compound & symmetry & system & theory & result \\
\hline
Zn2SSe & Cm & - & r2SCAN & formation enthalpy -0.90 eV per atom \\
rhombohedral Fe-Ni compound Fe₂Ni₅ & R3̄m & (112̄0)-plane biaxial strain: +1.5%, cell clamped out of plane & r2SCAN & net magnetic moment μ 1.31 μB/atom \\
orthorhombic Ga₃AlN₂P₂ & Cmm2 & - & PBEsol & volume 15.2 Å^3/atom \\
rhombohedral indium gallium aluminum arsenide (In₂Ga₂AlAs₅) & R3m & - & PET-OMat-S (machine-learned potential) & lowest zone-centre optic mode frequency (negative when imaginary) 33.34 cm-1 \\